We ran r²SCAN on Pd3PtAg3 (space group R-3) and found that its D(EF) is 0.69 per eV per atom.

We ran r²SCAN on La2Co2Sn (space group C2/c) (remark: metallic, and in good metals electrons carry most of the heat) and found that its K/μ is 1.95, its longitudinal speed of sound is 3.65 km/s, its transverse sound velocity is 2.02 km/s, its mean acoustic wave velocity is 2.25 km/s, its Debye temperature θD is 235 K and its minimum phonon thermal conductivity is 0.53 W m-1 K-1.